## gas-phase ligand exchange Mo((CH3)3CN)2Cl2 + SiH3N(CH3)2 → Mo((CH3)3CN)2(N(CH3)2)Cl + SiH3Cl
ωB97X-D3(BJ) results
r(Mo–Cl) of the reacting bond in the first reactant: 2.29 Å
Mayer bond order of the reacting Mo-Cl bond in the first reactant: 0.93
first reactant's Hirshfeld charge on molybdenum: 0.70 e
reacting Si-N bond distance in reactant 2: 1.72 Å
Mayer bond order of the second reactant's reacting silicon–nitrogen bond: 1.11
Hirshfeld charge on Si in the second reactant: 0.34 e

## product complex of the gas-phase ligand exchange MoCp2Cl2 + Si2H6 → MoHCp2Cl + SiH3SiH2Cl, calculated as a singlet
ωB97X-D3(BJ) results
length of the Mo–Cl bond that is cleaved in the reaction: 4.64 Å
Mayer bond order of the Mo–Cl bond broken in the reaction: 0.00
length of the Si–H bond that is cleaved in the reaction: 3.10 Å
Mayer bond order of the Si–H bond broken in the reaction: 0.00
Mo-H bond distance (bond that forms during the reaction): 1.66 Å
Mo-H MBO (bond formed on reaction): 0.82